With ωB97M-V//r²SCAN+rVV10, we obtain for the reaction F* + HfCp(NMe2)3 → NMe2* + Hf(C5H5)F(NMe2)2 (HfCp(NMe2)3 = (cyclopentadienyl)tris(dimethylamido)hafnium) on amorphous SiO2 with 4.1 F per nm² (1.45 nm² cell) (remark: r2SCAN+rVV10 missed its lab check on barriers; a higher saddle may lie on the way; a lower path may exist; one patch of a glass that a learned potential made; the slab has a lower form) an activation energy from the adsorbed state of -0.01 eV, an energy of the transition state with respect to the separated reactants of -1.05 eV and a largest local barrier along the path, from an on-path minimum of 0.17 eV. With r²SCAN+rVV10, we obtain for the etch step (*Si)3Si(NH2) + H2O(g) → (*Si)2Si(NH2)(OH) + *SiH (H2O breaking the Si-Si back bond) on H-Si(111) surface with each top Si atom singly terminated (A_cell = 1.15 nm²) (remark: this method missed its lab check on barriers) an activation barrier relative to the adsorbed reactants of 1.91 eV, an energy of the transition state with respect to the infinitely separated reactants of 1.63 eV and a ΔE‡_rev of 1.65 eV. Calculations on the etch step (*Ge)2(*SiH)Ge(OH) + H2O(g) → (*Ge)2Ge(OH)2 + *SiH2 (H2O breaking the Ge-Si dimer bond) on Si0.5Ge0.5(100)-(2×1) with one H per dimer atom (1.22 nm² slab cell) with HSE06-D3(BJ)//r²SCAN+rVV10 (remark: r2SCAN+rVV10 missed its lab check on barriers; one random arrangement of the alloy) yield an activation barrier relative to the adsorbed state of 1.45 eV, an ETS − E_separated reactants of 0.98 eV and a backward reaction barrier of 1.26 eV.